First-principles data

Compound & Space group & Theory & Average distance from the Ca site to its 5 nearest neighbors [angstrom] \\
\hline
monoclinic Ca$_2$LaNbO$_6$ & C2/m & HSE06 hybrid DFT & 2.390 \\